DFT results

Crystal	Space group	System	Theory	Remark	Result	experiment
Mn2Ni4InGa	P4/mmm	-	DFT (r2SCAN)	-	shear modulus μ 69 GPa; tensile modulus 179 GPa	-
α-Bi$_{2}$O$_{3}$	P2$_{1}$/c	-	r2SCANh	-	theoretical electronic band gap 3.47 eV	band gap 2.85 eV (α, monoclinic)
SrB$_{5}$C$_{2}$N$_{2}$H$_{3}$	Cmc2$_{1}$	Be$_{B}$ center	the study of a defect (r2SCAN, against HSE06's band edges)	-	mid-gap defect formation energy in the most favourable chemical-potential limit 0.75 eV	-
Al$_{2}$InSb$_{3}$	Cc	-	the study of doping limits (r2SCAN+rVV10, against HSE06's band edges)	-	depth of the n-type pinning level below the bottom of the conduction band 0.10 eV; E$_{F}$ − E$_{V}$ at the p-type doping limit -0.59 eV	-
CaZn(CO3)2	P-4	-	PBE0	-	net magnetization 0.00 Bohr magnetons per atom	-
Al$_{2}$Ba$_{2}$PdS$_{12}$Si$_{3}$	I4/mcm	P$_{S}$ center	DFT (r2SCAN)	-	RT width of the acceptor PL band 0.43 eV; Huang-Rhys factor of the defect 8.5	-
NbSeS	Pnma	-	r2SCAN+rVV10	the magnetic order is undecided	net magnetization 0.28 Bohr magnetons per atom	-
SrAg2GeS4	I-42m	-	DFT (r2SCAN)	-	ρ 4.64 g/cm³; formation energy ΔE$_{cp}$ relative to the most competing phases -21 meV per atom; cohesive energy (E$_{coh}$) 3.77 eV atom⁻¹	density 4.688 g/cm³ (tetragonal, calculated from X-ray cell)
Lu2Be2SiO7	P-421m	-	DFT (r2SCAN)	-	ρ 6.92 g/cm³; formation energy ΔE$_{cp}$ relative to the most competing phases -2 meV per atom; cohesive energy (E$_{coh}$) 6.81 eV atom⁻¹	-
SnRu2Tm2	P4/mbm	-	DFT (r2SCAN)	4f moments left out	net magnetization 0.00 Bohr magnetons per atom	-
Sr4LaAsSe4	P42/m	(130) surface	r2SCAN+rVV10	-	specific surface energy 0.62 J m-2	-
ScHf4TaSi4	P4/mnc	-	DFT (r2SCAN)	-	net magnetization 0.00 Bohr magnetons per atom	-